[r²SCAN] tetragonal gold molybdenum nitride (AuMoN) (#99): magnetic moment = 0.00 μB/atom
[r²SCAN+rVV10] orthorhombic palladium indium arsenide (Pd3InAs3) (#29): formation energy = -0.36 eV/atom
[r²SCAN] tetragonal Y-Ir-Pt-Al compound YIr2Pt5Al4 (#139): density = 14.33 g/cm³, cohesive energy = 6.20 eV/atom, states at Fermi level = 0.154 per eV per atom
[r²SCAN+rVV10] tetragonal CsScGeSe4 (#82): magnetic moment = 0.00 μB/atom
[r²SCAN] trigonal Sc4Ti2CO3N2 (#164): shear modulus = 140 GPa, Young's modulus = 342 GPa
[r²SCAN] orthorhombic rhodium silicide (RhSi3) (#64): formation energy = -0.24 eV/atom
[r²SCAN] orthorhombic barium vanadium selenide (BaVSe4) (#33): volume = 26.2 Å³/atom
[r²SCAN] monoclinic lithium manganese gallium telluride (Li4Mn3Ga2Te9) (#5), (110) face: surface energy = 0.33 J/m2
[r²SCAN] monoclinic gold scandium ruthenium oxide (Au2ScRuO6) (#10): density = 8.21 g/cm³, energy above competing phases = 71 meV/atom, cohesive energy = 4.74 eV/atom, states at Fermi level = 0.18 per eV per atom
[r²SCAN+U] orthorhombic sodium nickel ruthenium oxide (Na3Ni2RuO6) (#70): shear modulus = 78 GPa, Young's modulus = 193 GPa
[r²SCAN] tetragonal barium nickel carbide (BaNiC) (#95): density = 4.93 g/cm³, energy above competing phases = -8 meV/atom, cohesive energy = 4.90 eV/atom, states at Fermi level = 0.44 per eV per atom
[r²SCAN] monoclinic Ag2Zn2SiO5 (#4): calculated least direct gap = 0.96 eV
[r²SCAN] rhombohedral lanthanum rhodium antimonide (La3Rh2Sb3) (#166), (01-18) face: work function = 3.69 eV
[r²SCAN] hexagonal Mn6Si2B (#189), (21-30) face: surface energy = 2.07 J/m2
[r²SCAN] orthorhombic Ni-Ga compound Ni5Ga6 (#71): magnetic moment = 0.00 μB/atom
[r²SCAN] tetragonal Zr-Mn-Pd compound ZrMnPd6 (#123): bulk modulus = 169 GPa
[r²SCAN+U] triclinic calcium silver vanadium oxide (CaAgVO4) (#2), no spin: density = 4.67 g/cm³
[GGA-PBEsol] trigonal indium germanide (In5Ge3) (#164): density = 6.42 g/cm³, states at Fermi level = 0.28 per eV per atom
[r²SCAN+rVV10] orthorhombic In2SbSe5 (#65): calculated band gap = 0.00 eV
[GGA-PBEsol] tetragonal Fe-Be-Ga compound Fe6BeGa (#123): magnetic moment = 1.47 μB/atom
[r²SCAN, quasi-harmonic to first order] orthorhombic tungsten cobalt boride (WCoB) (#62): mean linear thermal expansion at 300 K by r2SCAN = 5.7 10⁻⁶/K, mean linear thermal expansion from 300 to 1000 K by r2SCAN = 6.7 10⁻⁶/K, mean Grüneisen parameter at 300 K by r2SCAN = 1.82, thermal pressure coefficient at 300 K by r2SCAN = 6.01 MPa/K
[r²SCAN] AlPO4-34: shear modulus = 12 GPa, Young's modulus = 32 GPa [expt.: AlPO4 (berlinite, P3121): shear modulus = 33 GPa (single crystal, 298 K, isotropic average)]
[HSE] Ba2ScSi2O7Br (P4bm): volume = 16.2 Å³/atom
[r²SCAN] orthorhombic calcium gallium antimonide (CaGaSb2) (#55): density = 5.00 g/cm³, energy above competing phases = 70 meV/atom, cohesive energy = 3.10 eV/atom, states at Fermi level = 0.06 per eV per atom
[r²SCAN+U] monoclinic cobalt chromium zirconium oxide (CoCrZrO5) (#9): volume = 11.0 Å³/atom
[r²SCAN+U] Cs2RbFeBr5F (Cm): formation energy = -1.75 eV/atom
[r²SCAN+U] triclinic NaNiMn12Fe3W6O36 (#1): formation energy = -2.06 eV/atom
[r²SCAN] monoclinic TiNbCrMnNi (#8): formation energy = -0.10 eV/atom
[r²SCAN] monoclinic indium oxide (In3O4) (#15): volume = 13.6 Å³/atom
[r²SCAN] Ti2Co2In (P4/mbm), (110) surface: surface energy = 1.78 J/m2
[r²SCAN+U] orthorhombic manganese iron fluoride (MnFeF5) (#62): calculated least direct gap = 1.72 eV
[r²SCAN+D4] rhombohedral cadmium zinc bismuth antimonide (Cd2ZnBiSb) (#160): volume = 30.3 Å³/atom